Computed values

compound; space group; system; functional; result; lab value
Zn₂PI; -; freestanding sheet; DFT (PBEsol); "a 4.021 Å; mean nearest-neighbour (NN) spacing 2.393 Å; thickness excluding van der Waals radii 3.769 Å; average distance from I to its 3 nearest neighbors 2.751 Å"; -
CuPt-ordered Ga₂PAs; -; -; DFT (PBEsol); "a 3.922 Å; lattice parameter c 19.23 Å"; -
CdSnAs₂ (cadmium tin arsenide); No. 166; -; DFT (PBEsol); "a 3.989 Å; lattice parameter c 19.45 Å"; -
Hf₂ZrS₆; No. 148; -; PBE+D3(BJ); "a 6.252 Å; lattice parameter c 17.23 Å; density 5.471 g/cm³; mean nearest-neighbour (NN) spacing 2.538 Å; average layer-to-layer distance 5.742 Å"; -
LiF (lithium fluoride); -; -; DFT-LDA; "a 3.902 Å; density 2.899 g/cm³; mean nearest-neighbour (NN) spacing 1.951 Å; minimum nearest-neighbour distance 1.951 Å"; a = 4.02 Å (sodium chloride structure, 298 K), density = 2.64 g/cm³ (single crystal, 295.4 K)
chalcopyrite CuInSe2; I-42d; -; DFT (PBEsol); "a 5.773 Å; lattice parameter c 11.58 Å"; a = 5.782, c = 11.62 Å (tetragonal)
ZrTi₂C₃; No. 164; -; DFT (PBE); "a 3.165 Å; lattice parameter c 7.711 Å; density 5.537 g/cm³; mean nearest-neighbour (NN) spacing 2.218 Å; minimum nearest-neighbour distance 2.201 Å"; -
Ti₄CN₃; No. 221; -; DFT (PBEsol); a 4.227 Å; -
Ga₃Al₂Sb₅; No. 160; -; DFT (PBE); "a 4.402 Å; lattice parameter c 53.84 Å; density 4.808 g/cm³; mean nearest-neighbour (NN) spacing 2.693 Å; minimum nearest-neighbour distance 2.688 Å"; -
Ga₃AsSb₂; No. 36; Si_Ga defect (site 2 of 3), 8.33% Si substitution; DFT (PBEsol); "a 4.268 Å; lattice constant b 21.64 Å; lattice parameter c 6.882 Å; average distance from the dopant site to its 4 nearest neighbors 2.561 Å; change in cell volume per atom 0.119 %"; -
Be₂₄HfMn; No. 12; Ge_Be defect (site 5 of 10), substitution level 1/24; DFT (PBE); "a 8.515 Å; lattice constant b 7.362 Å; lattice parameter c 8.598 Å; average distance from the dopant site to its 14 nearest neighbors 2.502 Å; change in cell volume per atom 3.978 %"; -
PtPdSi2; Pmn21; -; DFT (PBEsol); "a 3.559 Å; lattice constant b 5.544 Å; lattice parameter c 5.967 Å; density 10.09 g/cm³; mean nearest-neighbour (NN) spacing 2.423 Å; minimum nearest-neighbour distance 2.414 Å"; -
Pb₃SSeTe; No. 156; Ga_Pb defect (next to 3 S and 3 Te), substitution level 1/12; r2SCAN meta-GGA; "a 4.392 Å; lattice parameter c 10.69 Å; average distance from the dopant site to its 6 nearest neighbors 2.906 Å; change in cell volume per atom -1.333 %"; -
Ir2PdCuB2; Cc; -; DFT (PBE); "a 6.636 Å; lattice constant b 10.08 Å; lattice parameter c 5.486 Å; density 12.99 g/cm³; mean nearest-neighbour (NN) spacing 2.143 Å; β (conventional cell) 126.6 °"; -
WMo; Cmmm; -; DFT (PBE); "a 3.173 Å; lattice constant b 4.490 Å; lattice parameter c 4.482 Å; density 14.55 g/cm³; mean nearest-neighbour (NN) spacing 2.746 Å; minimum nearest-neighbour distance 2.746 Å"; -
Cd₂HgS₂Se; No. 156; P_S defect (next to 3 Cd and 1 Hg), substitution level 1/12; DFT (PBE); "a 4.266 Å; lattice parameter c 21.03 Å; average distance from the dopant site to its 4 nearest neighbors 2.524 Å; change in cell volume per atom -0.012 %"; -
cubic Laves phase TaCo₂; -; Mo_Ta defect, 25% Mo substitution; DFT (PBE); "a 6.692 Å; average distance from the dopant site to its 16 nearest neighbors 2.795 Å; change in cell volume per atom -1.240 %"; -
gamma′-Fe₃PdN; -; -; DFT (PBEsol); a 3.799 Å; a = 3.866 Å (perovskite-like, M on 1a corner site)
AgTePS; No. 9; As_S defect (next to 2 P), 12.5% As substitution; DFT (PBEsol); "a 13.13 Å; lattice constant b 4.282 Å; lattice parameter c 12.73 Å; average distance from the dopant site to its 2 nearest neighbors 2.356 Å; change in cell volume per atom -1.638 %"; -
SnSi; -; thin film exposing the (100) face, slab thickness of about 11 Å; DFT (PBE); "a 3.043 Å; lattice constant b 5.359 Å; mean nearest-neighbour (NN) spacing 2.745 Å; thickness excluding van der Waals radii 8.261 Å"; -
Mg₂CdO₃; No. 12; P_O defect (next to 2 Cd and 4 Mg), 8.33% P substitution; DFT (PBEsol); "a 16.82 Å; lattice constant b 3.033 Å; lattice parameter c 6.020 Å; average distance from the dopant site to its 6 nearest neighbors 2.553 Å; change in cell volume per atom 18.54 %"; -
Be₂Zn₄S₃Se₃; No. 1; P_S defect (site 1 of 3), substitution level 1/9; DFT (PBEsol); "a 3.760 Å; lattice constant b 7.554 Å; lattice parameter c 8.441 Å; average distance from the dopant site to its 4 nearest neighbors 2.243 Å; change in cell volume per atom 0.130 %"; -
willemite-II Si3N4; I-43d; Al substituting for Si, 1 in 24; DFT (PBEsol); "a 6.471 Å; average distance from the dopant site to its 4 nearest neighbors 1.855 Å; change in cell volume per atom 0.748 %"; -
rhombohedral bismuth; -; -; DFT (PBE); "a 4.583 Å; lattice parameter c 12.10 Å; density 9.462 g/cm³; mean nearest-neighbour (NN) spacing 3.106 Å; minimum nearest-neighbour distance 3.106 Å"; a = 4.537, c = 11.838 Å (As type, hexagonal axes, X-ray diffraction), density = 9.8 g/cm³ (rhombohedral, 298 K)